Computed values

AuCuK₂Cl₆ [I4/mmm] by r2SCAN+rVV10 => calculated smallest direct gap 0.19 eV, calculated band gap including spin-orbit coupling 0.12 eV
EuCmZrVO6 [Cm] by HSE06 => calculated energy gap 0.84 eV
MoLu₂O₆ [I4̄2m] by r2SCAN shifted to the HSE06 gap => direct absorption edge (α = 1 μm⁻¹) 5.11 eV, calculated optical absorption onset relative to Eg 0.25 eV, direct absorption edge (α = 10 μm⁻¹) 5.26 eV, α at 589 nm (direct transitions only) 0.00 per μm, photovoltaic efficiency limit of a 0.5 μm film from direct optical transitions 0.0 %
BiYCaSe₄ [P2/m] by r2SCAN+rVV10 => E_hull 26 meV per atom, cohesive energy per atom 4.43 eV atom⁻¹, density ρ 5.47 g/cm³, energy of formation including the spin-orbit interaction -1.537 eV atom⁻¹
Cu₃MnTi₄ [P4/mmm] by r2SCAN => d(log moment)/d(log volume) 2.17, bulk modulus −V(∂P/∂V) 149 GPa
TiRu4Ga3 [I4/mmm] by r2SCAN => N(EF) 0.81 per eV per atom
CuFe₅P₆O₂₄ [R3] by r2SCAN+U shifted to the HSE06 gap => refractive index n (λ → ∞) 1.99, clamped-ion dielectric permittivity ε(∞) 3.97, refractive index n (λ = 589 nm) 2.54, long-wavelength Δn 0.022, birefringence at 589 nm 0.114, direct absorption edge (α = 1 μm⁻¹) 2.14 eV
Ra2Cu2PuS5 [C2/m] by r2SCAN+rVV10 => total magnetic moment per atom 0.40 μB per atom
Sr3CoRuO6 [C2/c] by r2SCAN+U => E_hull 0.0 meV per atom, density ρ 5.78 g/cm³
Ni₆MgGe₆ [P6/mmm] by r2SCAN => average Mg Bader charge 1.66 e, average Ni Bader charge -0.17 e, average Ge Bader charge -0.10 e
CdBaGe [P6₃/mmc] by r2SCAN => N(EF) 0.090 per eV per atom
NiLi₃NaTeO₆ [C2] by HSE06 => calculated smallest direct gap 4.40 eV, calculated band gap including spin-orbit coupling 4.33 eV